{"formula": "α-cristobalite SiO2(101) with single silanols (one OH per surface Si) at 4.9 per nm²", "case": "reaction O-Co(iPr-amd)* + H2O + H2O → O-Co(OH)* + HiPr-amd + H2O (co-reactant's ligand exchange; following O-H* + Co(iPr-amd)2 → O-Co(iPr-amd)* + HiPr-amd; the grafted Co is bonded to one O and one OH of the surface; iPr-amd = N,N'-diisopropylacetamidinato), 1.63 nm² supercell", "xc": "rev-vdW-DF2//r2SCAN+rVV10", "remark": "r2SCAN+rVV10 missed its lab check on barriers; the reference surface isn't in its lowest form; the reference surface relaxed to a lower form", "activation energy from the adsorbed state [eV]": 0.20, "energy of the transition state above the separated reactants [eV]": -0.98, "reverse activation barrier measured from the adsorbed final state [eV]": 0.30, "overall kinetic barrier for reaction and desorption (largest cumulative climb between any state and a later one) [eV]": 2.00}